Calculated properties

r²SCAN+rVV10//rev-vdW-DF2 gives the reaction Al(N(CH3)2)3* → Al(N(CH3)2)2* + N(CH3)2* on Al-terminated D023-ZrAl3(110) (remark: this method puts whole depositions too far uphill) a ΔE_r (each adsorbed species calculated separately) of -0.74 eV.

RPBE//rev-vdW-DF2 gives the reaction CH3CH2OH* → CH3CH2O* + H* on Ru(0001) precovered with 1.3 dmpd per nm² (1.59 nm² cell, dmpd: 2,4-dimethylpentadienyl) (remark: not checked against measurements) a ΔE_r (each adsorbed species calculated separately) of -0.39 eV.

RPBE//rev-vdW-DF2 predicts that the reaction cyclo[C(CH2CO)CHCHCHCH]* → cyclo[C(CH2)CHCHCHCH]* + CO* on Ir(100) (remark: not checked against measurements) has a ΔE_r (each adsorbed species calculated separately) of -1.27 eV.

r²SCAN+rVV10//rev-vdW-DF2 predicts that H₂* + I* → HI* + H* over Mo(321) at an I precoverage of 6.3 per nm² (surface cell area 1.11 nm²) (remark: not checked against measurements; an adsorbed state may be short-lived) has a ΔE_r (each adsorbed species calculated separately) of 0.64 eV.

rev-vdW-DF2 gives HN(CH₃)₂(ads) → N(CH₃)₂(ads) + H(ads) on Al/Cu-terminated θ-CuAl₂(101) (remark: not checked against measurements) a ΔE_r (each adsorbed species calculated separately) of -0.21 eV.

RPBE//rev-vdW-DF2 gives the reaction Al(CH3CH(CH2)CH3)2I* → Al(CH3CH(CH2)CH3)I* + CH3CH(CH2)CH3* on Al/Cu-terminated η2-CuAl(001) (axes b < c < a) (remark: this method puts whole depositions too far uphill) a ΔE_r (each adsorbed species calculated separately) of -0.38 eV.

RPBE//r²SCAN+rVV10 predicts that the ligand transfer Cl* + Hhfac → hfac* + HCl, which hands hfac to a top Hf atom (originally bonded to 4 O and 3 Cl) on chlorinated m-HfO₂(1̄11) with 9.2 Cl/nm² (1.31 nm² surface cell) (remark: not checked against measurements; a far lower form of the product probably exists; includes the strain of a crowded layer) has an energy of reaction between the separated reactants and the separated products of 1.35 eV, a final-state energy before desorption, relative to the separated reactants of 1.43 eV and an E_des(product) of -0.08 eV.

RPBE//rev-vdW-DF2 gives the elementary step SiH₃Cl* → SiH₂Cl* + H* on NiSi(111) (Ni/Si termination, PF₃ precoverage 2.6 nm⁻²) (surface cell area 1.16 nm²) (remark: not checked against measurements; an adsorbed state may be short-lived) a ΔE_r (each adsorbed species calculated separately) of -1.24 eV.

r²SCAN+rVV10//rev-vdW-DF2 predicts that surface dissociation of AlH(dmap)* into AlH* and dmap* on Al-terminated Ni₂Al₃(101̄1) (dmap: 1-dimethylamino-2-propoxide) (remark: this method puts whole depositions too far uphill) has a ΔE_r (each adsorbed species calculated separately) of -0.08 eV.

r²SCAN+rVV10 gives the reaction As-Se + HF → As-F + H-Se of one molecule with one As-Se bond in non-crystalline As₂Se₃ (minimum over the sampled bonds of this type) (remark: this method missed its lab check on reaction energies; a learned potential made the glass) a net reaction energy E_rxn (reference: molecule in vacuum and empty glass matrix, negative values favorable) of 0.01 eV.

optB88-vdW//rev-vdW-DF2 predicts that the reaction Si3H8* → SiH3SiH2* + SiH3* on Si-terminated IrSi(011) (axes b < a < c) precovered with 5.1 F per nm² (1.57 nm² cell) (remark: not checked against measurements; an adsorbed state may be short-lived; it may split as it lands; a bond is so stretched that an adsorbate may be little more than its pieces) has a ΔE_r (each adsorbed species calculated separately) of -2.28 eV.

rev-vdW-DF2 gives CH₂CHCHCH* → CHCHCHCH* + H* on Hf/N-terminated HfN(100) (remark: not checked against measurements) a ΔE_r (each adsorbed species calculated separately) of 0.18 eV.

RPBE//rev-vdW-DF2 predicts that CH₂CCC* → CH₂C* + C2* on Co/Si-terminated CoSi₂(110) (remark: not checked against measurements) has a ΔE_r (each adsorbed species calculated separately) of 0.72 eV.

rev-vdW-DF2//r²SCAN+rVV10 gives the reaction B(CH3)3(g) → B(CH3)2* + CH3* (dissociative adsorption) at two neighbouring top atoms (bare C and bare C) on 4H-SiC(0001̄) that is otherwise covered with H (0.98 nm² surface cell) (remark: not checked against measurements) a product energy referenced to the separated reactants of -3.69 eV.

rev-vdW-DF2//r²SCAN+rVV10 predicts that the reaction SiH2CH3* + H* → SiH2* + CH4(g) (elimination from an adsorbed fragment; the group's CH3 leaves with the other site's H) at the two atoms of one dimer (Ge-SiH2CH3 and Ge-H) on otherwise H-covered Ge(001) with a (2×1) reconstruction (2.56 nm² surface cell) (remark: not checked against measurements; the path's product lies well above the lowest) has a net reaction energy to the desorbed, separated products of 1.30 eV, an E_rxn, adsorbed final state, no desorption of 1.20 eV and an energy required to desorb the gaseous product of 0.10 eV.

r²SCAN+rVV10//rev-vdW-DF2 predicts that the CH₃CH(CH₂)CH₃ detachment step on Al–Ru-terminated RuAl(110) (AlCp(CH₃CH(CH₂)CH₃)2* → AlCp(CH₃CH(CH₂)CH₃)* + CH₃CH(CH₂)CH₃*) (remark: this method puts whole depositions too far uphill; an adsorbate's ring lies on the surface, and has nearly left its metal; the slab's lower magnetic state isn't used) has a ΔE_r (each adsorbed species calculated separately) of -0.19 eV.

RPBE//rev-vdW-DF2 gives splitting of chemisorbed SiF₄ into adsorbed SiF₃ and a fluorine adatom on Si-terminated Mo₅Si₃(110) (remark: not checked against measurements) a ΔE_r (each adsorbed species calculated separately) of -0.09 eV.

rev-vdW-DF2 on r²SCAN+rVV10 geometries gives the reaction Si-O + CH3OH → Si-OCH3 + H-O of one molecule with one Si-O bond in H-free amorphous silicon oxycarbide with 9 at.% C (Si₄₂C₁₀O₆₄ model) (attack on Si bonded to 4 O, cleaving one typical 1.63 Å bond to O that bridges 2 Si at 134°) (remark: the same calculation in r2SCAN+rVV10 missed its lab check on reaction energies; the glass is a bond-switching model) a net reaction energy E_rxn (reference: molecule in vacuum and empty glass matrix, negative values favorable) of 0.86 eV.

RPBE//rev-vdW-DF2 predicts that HCOOH* → CHOH* + O* on Rh(111) precovered with 3.0 CH₂CHCH₂/nm² (surface cell area 1.01 nm²) (remark: not checked against measurements) has a ΔE_r (each adsorbed species calculated separately) of 0.56 eV.

optB88-vdW//rev-vdW-DF2 predicts that Ta(CH₃OH)(CH₃O)(NH₂)* decomposition to Ta(CH₃O)(NH₂)* and CH₃OH* over the N-terminated (101̄1) facet of epsilon-TaN (remark: this method puts whole depositions too far uphill) has a ΔE_r (each adsorbed species calculated separately) of -0.38 eV.

PBE0-D3(BJ) on r²SCAN+rVV10 geometries predicts that the reaction Si-H + HCl → Si-Cl + H2 of one molecule with one Si-H bond in hydrogenated amorphous SiCN with 21 atomic percent hydrogen (simulated as Si₄₆N₃₂C₂₆H₂₈) (reaction at Si having 1 Si–H, 1 Si–N and 2 Si–C bonds, cleaving a representative 1.49 Å bond to H that is coordinated to 1 Si) (remark: the same calculation in r2SCAN+rVV10 missed its lab check on reaction energies; the glass is a bond-switching model; other bonds change too; this glass's gap and easiest reactions may be those of defects) has a ΔE_rxn (vs. free molecule + empty glass, by-product removed to the gas phase, negative = favourable) of -0.96 eV.

PBE0-D3(BJ) on r²SCAN+rVV10 geometries gives the reaction Si-Si + HBr → Si-Br + H-Si of one molecule with one Si-Si bond in amorphous SiC:H with a hydrogen content of 42 at.% (simulation cell Si₄₀C₄₄H₆₀) (at one 2.39 Å bond picked for a low transition state, for a low product and as typical, with the attacked Si bonded to 2 C and 2 Si, and the leaving Si to 1 H, 2 C and 1 Si at angles of 98°, 116° and 116° to the bond) (remark: the same calculation in r2SCAN+rVV10 missed its lab check on reaction energies; the glass is a bond-switching model) a net reaction energy E_rxn (reference: molecule in vacuum and empty glass matrix, negative values favorable) of -0.50 eV.

rev-vdW-DF2 gives Br loss from SiBr₃I* to give SiBr₂I* and Br* on the Si-terminated (210) facet of HfSi (axis convention b < c < a) (remark: not checked against measurements; an adsorbate has partly split; a pose with a barely broken bond is lower) a ΔE_r (each adsorbed species calculated separately) of -1.02 eV.

rev-vdW-DF2 predicts that Co(CH₃CH(CH₃)NC(CH₃)NC(CH₃)CH₃)* → Co* + CH₃CH(CH₃)NC(CH₃)NC(CH₃)CH₃* on Co/Si-terminated CoSi(100) (remark: this method puts whole depositions too far uphill) has a ΔE_r (each adsorbed species calculated separately) of 0.48 eV.